{"formula": "beta1-Cu₃Al", "sg": "Fm-3m, no. 225", "case": "Mn-for-Al substitution, 1 of 8 replaced", "xc": "r2SCAN+rVV10", "density of states within about 0.4 eV of the Fermi energy [states/eV per atom]": 0.274, "spin polarization near the Fermi level [%]": -5.57, "cell spin magnetic moment [μB]": 4.367, "max. atomic spin moment m_s [μB]": 4.073}
{"formula": "Y₂ZnAl", "sg": "P4/mmm, no. 123", "case": "(110) facet, film thickness 5.0 Å", "xc": "N12", "remark": "doubtful", "density of states within about 0.2 eV of the Fermi energy [states/eV per atom]": 1.145}
{"formula": "AuAlS₂", "sg": "P2/c, no. 13", "case": "(010) facet, film thickness 7.1 Å", "xc": "DFT-PBEsol", "ionisation energy [eV]": 5.29}
{"formula": "BaSrMgAs2", "sg": "Cmc21", "case": "(100) surface, 9.0 Å film", "xc": "DFT-r2SCAN", "ionisation energy [eV]": 3.51}
{"formula": "Y2PdSe", "sg": "R-3m", "case": "Cl substituting for Se, 1 in 7", "xc": "DFT-r2SCAN", "remark": "doubtful: the cells may differ in a second way, such as a distortion that only some of them made, so their differences needn't come from the stated change", "average of the 6 shortest interatomic distances from the doping site [Å]": 3.123}
{"formula": "Y3NiAl3Ge2", "sg": "P-62m", "xc": "PBEsol+DMFT", "largest long-lived d-shell local moment in the paramagnetic state [μB]": 0.082, "largest equal-time local magnetic moment of any d shell [μB]": 1.006, "mass enhancement factor": 1.067}
{"formula": "La₄InGa₂", "sg": "R-3m, no. 166", "xc": "N12-SX", "density of states within about 0.4 eV of the Fermi energy [states/eV per atom]": 0.729}
{"formula": "Ru₆Pt", "sg": "C2/m, no. 12", "case": "(100) facet, film thickness 13.3 Å", "xc": "DFT-HSE06", "WF [eV]": 4.65}
{"formula": "CaAu3Zn3", "sg": "P63/m", "case": "(0001) surface, 10.5 Å film", "xc": "DFT-r2SCAN", "mean nearest-neighbor separation [Å]": 2.606, "extent of the slab's atomic coordinates along the surface normal [Å]": 8.963, "minimum interatomic distance [Å]": 2.517}
{"formula": "Cu₂HgSiSeTe₃", "sg": "Cm, no. 8", "case": "(010) facet, film thickness 4.3 Å", "xc": "DFT-PBEsol", "remark": "doubtful: the cells may differ in a second way, such as a distortion that only some of them made, so their differences needn't come from the stated change", "electron affinity (EA) [eV]": 4.34}
{"formula": "BaRhBiO₆", "sg": "P312, no. 149", "xc": "PBEsol+DMFT", "largest long-lived d-shell local moment in the paramagnetic state [μB]": 1.159, "largest equal-time local magnetic moment of any d shell [μB]": 1.782}
{"formula": "HgZn2S3", "sg": "Fdd2", "xc": "DFT-HSE06", "theoretical minimum direct energy gap [eV]": 2.142}